Within DFT (r2SCAN), NiRh4Ga3 in Pmmm, No. 47 is found to have a ρλ figure of merit along the worst transport axis of 32.1 ×10⁻¹⁶ Ω m² and a transport spin polarisation of 45 %.
CaMg3Pd in Pnma, No. 62 was studied in DFT (r2SCAN), where its intraband plasma frequency equals 4.50 eV, its rms Fermi velocity ⟨v_F²⟩^(1/2) equals 6.24 ×10⁵ m/s, its ρ_0 × λ equals 16.3 ×10⁻¹⁶ Ω m², its smallest principal plasma frequency equals 3.99 eV, its highest plasma frequency ω_p in any direction equals 4.81 eV and its best-axis ρλ equals 14.3 ×10⁻¹⁶ Ω m².
Within DFT (r2SCAN), YAl8 in I4/mmm, No. 139 is found to have a mean atoms-in-molecules (AIM) basin volume for Y of 15.9 Å^3 and a mean atoms-in-molecules (AIM) basin volume for Al of 18.0 Å^3.
Sr2Ca6Rh in Fm-3m, No. 225 was studied in DFT (r2SCAN), where its average partial charge on strontium by Bader partitioning equals 0.75 e, its average partial charge on calcium by Bader partitioning equals 0.37 e and its average partial charge on rhodium by Bader partitioning equals -3.74 e.
Within DFT (r2SCAN), Y5Fe2S2 in Cmcm, No. 63 is found to have an electron occupation of the 4d subshell per yttrium atom of 2.1, a barycentre of the filled part of the Y 4d band referenced to the Fermi energy of -2.08 eV, an electron occupation of the 3d subshell per iron atom of 6.8, a barycentre of the filled part of the Fe 3d band referenced to the Fermi energy of -2.24 eV, an electron occupation of the 3p subshell per sulfur atom of 4.7 and a barycentre of the filled part of the S 3p band referenced to the Fermi energy of -4.86 eV.
Within hybrid DFT (HSE06), NaAgMnI4 in I-4, No. 82 is found to have a calculated band gap of 3.7 eV.
Ta4CoRh in P4/mcc, No. 124 was studied in DFT (r2SCAN), where its V_zz(Ta) equals 11.7 ×10²¹ V/m², its EFG asymmetry parameter η at the Ta site equals 0.30, its magnitude of the Ta quadrupole coupling constant equals 896 MHz, its highest NQR transition frequency for Ta equals 190 MHz, its V_zz(Co) equals 2.51 ×10²¹ V/m² and its EFG asymmetry parameter η at the Co site equals 0.00.
Within DFT (r2SCAN), BaScO2F in P4/mmm, No. 123 is found to have an electron occupation of the 2p subshell per fluorine atom of 5.6 and a barycentre of the filled part of the F 2p band referenced to the valence band edge E_v of -6.09 eV.
LaFe2Al5 in Immm, No. 71 was studied in DFT (r2SCAN), where its ρλ figure of merit along the worst transport axis equals 39.9 ×10⁻¹⁶ Ω m².
Ca2P in I4/mmm, No. 139 was studied in r2SCAN+rVV10, where its calculated band gap equals 0.0 eV.
Within DFT (r2SCAN), Ba2Sr3Al9 in R-3m, No. 166 is found to have a L* (CIELAB colour) of 79, a CIELAB a* of -2, a CIELAB b* of -2 and a metric chroma C*_ab of 3.
Within DFT (r2SCAN), Sc3Pt4In in R-3m, No. 166 is found to have an electron occupation of the 3d subshell per scandium atom of 1.8, a barycentre of the filled part of the Sc 3d band referenced to the Fermi energy of -3.01 eV, an electron occupation of the 5d subshell per platinum atom of 9.0, a barycentre of the filled part of the Pt 5d band referenced to the Fermi energy of -3.57 eV, an electron occupation of the 5s subshell per indium atom of 1.2 and a barycentre of the filled part of the In 5s band referenced to the Fermi energy of -6.34 eV.
Lu4O4Se3 in Amm2, No. 38 was studied in hybrid DFT (HSE06), where its calculated band gap equals 1.8 eV.
lanthanum trifluoride in P63/mmc, No. 194 was studied in DFT (r2SCAN), where its energy separation to the next conduction band equals 0.00 eV, its effective hole mass equals 1.4 m0, its hole density-of-states effective mass equals 2.7 m0, its effective valence band density of states (300 K) equals 1.1e+20 cm⁻³ and its energy separation ΔE to the next valence band equals 0.35 eV.
GeIrTe in P21, No. 4 was studied in DFT (r2SCAN), where its electron occupation of the 4s subshell per germanium atom equals 1.6, its barycentre of the filled part of the Ge 4s band referenced to the valence band edge E_v equals -8.19 eV, its electron occupation of the 4p subshell per germanium atom equals 2.6, its barycentre of the filled part of the Ge 4p band referenced to the valence band edge E_v equals -3.09 eV, its electron occupation of the 5d subshell per iridium atom equals 8.0 and its barycentre of the filled part of the Ir 5d band referenced to the valence band edge E_v equals -2.92 eV.
Within r2SCAN+rVV10, SrYCuTe2S in Cmcm, No. 63 is found to have an average volume per atom of 26 A^3/atom.